r2SCAN meta-GGA gives a C2Pb2Zr3(0001) slab (space group R-3m) a work function φ of 4.86 eV.
HSE06 hybrid DFT gives δ-strontium metasilicate a calculated band gap of 6.39 eV.